At the PBEsol level, Ba4SiCl4 in C2/m shows a formation enthalpy of -1.85 eV/atom.
At the r2SCAN level, Br on the S site (site 4 of 4) in SnPb2S2Se in Pm (1 in 8) shows a lattice parameter a of 6.069 Å, a lattice parameter b of 6.042 Å, a unit cell dimension c of 9.590 Å, a ⟨d⟩ from the doped site to its 6 NNs of 3.212 Å and a lattice volume change on a per-atom basis of 1.290 %.
According to HSE06, a neutral Ti-on-Sb antisite in TaTi2Sb in P42/mmc (32-atom cell, from the pure elements) (remark: doubtful: it includes the strain energy of another functional's geometry) has a defect formation enthalpy ΔHf of 1.02 eV.
According to r2SCAN, P on the Po site in CdBa2PoO6 in Fm-3m (1 in 4) has a calculated widest DOS gap near the Fermi level EF of 1.549 eV and a calculated HOMO-LUMO energy gap ΔEHL of 0.000 eV.
At the HSE06 level, Mg2Ru2P in P4/mbm shows a N(E) within ~0.2 eV of EF of 0.226 states/eV per atom.
According to HSE06, CdMg2S3(010) surface in Fdd2 (18.1 Å film) has an ionization potential (IP) of 7.01 eV.
According to rVV10, a neutral Se vacancy (site 7 of 8) in Nb2WMoSe8 in P3m1 (36-atom cell, from the pure elements) has a defect formation enthalpy ΔHf of 2.33 eV.
At the HSE06 level, a neutral Te vacancy in a sheet of Mo2Se3Te (36-atom cell) (remark: doubtful) shows an electron affinity χ of 4.31 eV.
At the MS2 level, aluminium telluride in R-3 (remark: doubtful: it includes the strain energy of another functional's geometry) shows a formation enthalpy of -0.40 eV/atom. In experiments on Al2Te3 (phase not stated), the formation enthalpy is -78 kcal/mol (298 K, combustion microbomb calorimetry).
According to rev-vdW-DF2, a (101) film of YNi2Cu4 (about 8 Å thick (on the ordered crystal's own axes), with Pd for the outermost Cu) (remark: doubtful) has a N(E) within ~0.2 eV of EF of 0.854 states/eV per atom.
At the rVV10 level, a sheet of HfZrS2Se2 in C2/m (3 layers) shows a directional harmonic mean hole mass ⟨1/mh*⟩⁻¹ of 0.225 m_0.
At the r2SCAN+SOC level, Sn2In6Ag3Au5 in Pmm2 shows a N(E) within ~0.4 eV of EF of 0.311 states/eV per atom.
At the HSE06 level, S on the O site (site 5 of 8) in Hf2BaO5 in C2/m (1 in 30) shows a calculated widest DOS gap near the Fermi level EF of 4.168 eV and a calculated HOMO-LUMO energy gap ΔEHL of 4.168 eV.
According to PBEsol, a neutral vacancy on the Zr sublattice (next to 8 Rh) in Rh2RuZr3 in P4/mmm (24-atom cell) has a N(E) within ~0.4 eV of EF of 0.696 states/eV per atom.
At the PET-OMat-S (machine-learned potential) level, BaLi2SiSTeSe2 in Cm shows a formation enthalpy of -1.18 eV/atom.
At the r2SCAN level, Ni5Ti3 in Amm2 (remark: doubtful: it includes the strain energy of another functional's geometry) shows a ΔE_mix vs. P63/mmc Ti and P63/mmc Ni of -377.4 meV/atom.
At the PBEsol level, a neutral H interstitial in Cr2MnGeS6 in R3 (30-atom cell, from the pure elements) shows a defect formation enthalpy ΔHf of 0.66 eV.
According to HSE06, Ge on the Al site (site 4 of 4) in Al8Mg3Ca in P3m1 (1 in 24) (remark: doubtful: it includes the strain energy of another functional's geometry) has a substitution energy of 0.01 eV.
At the vdW-DF level, Ge on the In site in monoclinic indium tantalate (1 in 4) (remark: doubtful: the moment doesn't fit the electron count, so bands are partly filled on this k-mesh) shows a net magnetic moment of the simulation cell (spin only) of 0.500 μ_B and a largest atomic spin magnetic moment of 0.169 μ_B.
At the PBEsol level, FeHfGe(001) surface in I4/mmm (6.6 Å film) shows a net magnetization of 0.00 μB/atom.
At the r2SCAN level, Ti on the Hf site (3-fold site) in Hf4SeS in P-6m2 (1 in 16) shows a substitution energy of 0.27 eV.
At the r2SCAN level, a neutral Pb-on-Th antisite in PbThRb2S4 in P2/m (32-atom cell) (remark: doubtful: the moment doesn't fit the electron count, so bands are partly filled on this k-mesh) shows a net magnetic moment of the simulation cell (spin only) of 1.491 μ_B and a largest atomic spin magnetic moment of 0.176 μ_B.
According to r2SCAN, Ag on the Ni site in Ni2ZrSi2 in I4/mmm (1 in 10) has a substitution energy of 2.09 eV.
At the PBEsol level, MnNaRb2H6(11-20) surface in P-3m1 (8.9 Å film) shows a γ_surf of 0.25 J m⁻².
At the r2SCAN level, the (001) surface of PbAl2TiO6 in C2/c (11.1 Å film) shows a γ_surf of 1.03 J m⁻².
According to PBEsol, Pd on the Pt site in Cd4Pt2Sr in P42/mnm (1 in 8) has a N(E) within ~0.4 eV of EF of 0.365 states/eV per atom.
According to HSE06, InBSb2(11-20) surface in P3m1 (8.1 Å film) (remark: doubtful: this k-mesh is coarse for a metal) has an electron affinity χ of 4.09 eV.
At the HSE06 level, CsIF(101) surface in I4/mmm (8.5 Å film) shows a calculated minimum direct band gap of 2.909 eV.
At the optB88-vdW level, Ce on the Nb site (4-fold site) in γ-Nb4N3 in I4/mmm (12.5% Ce) shows a N(E) within ~0.4 eV of EF of 0.672 states/eV per atom.
According to PBEsol, a neutral Al interstitial in AlAgZr2 in P4/mmm (32-atom cell) has a N(E) within ~0.4 eV of EF of 0.697 states/eV per atom.
At the MACE-MPA-0 (machine-learned potential) level, a neutral vacancy on the Ru sublattice in Al3CoRu2 in P4/mmm (24-atom cell, from the pure elements) shows a defect formation enthalpy ΔHf of 1.26 eV.
According to HISS, Cu on the Ir site in PdIrTi6 in Pm-3 (1 in 4) has a N(E) within ~0.4 eV of EF of 0.750 states/eV per atom.